{"formula": "CrN3U2(010) surface", "sg": "No. 71", "case": "7.4 Å thick film", "xc": "LDA", "net moment [μB per atom]": 0.47}